When the cesium lithium iron fluoride Cs<sub>2</sub>LiFeF<sub>6</sub> (No. 164) is calculated with HSE06, the calculated bandgap is 5.27 eV.